Calculated properties

Q: What does r²SCAN ΔSCF on r²SCAN+rVV10 geometries give for a C atom (bonded to H, 2 C and Mg; one of 5 alike) of intact adsorbed MgCp2 on pristine NiSi(010) in the Pnma setting with b as the smallest lattice parameter (coverage = 0.89/nm2) (remark: its lab check passed, but had no case like this; the thin slab distorts; the surface is metastable, as it has a lower form; partly dissociated, with a bond stretched by over 18%; at best metastable, as a reacted form is lower; a charge-transfer final state, so the main line may lie higher)?
A: The BE(C 1s) relative to the Fermi edge with single-line experimental calibration is 284.36 eV.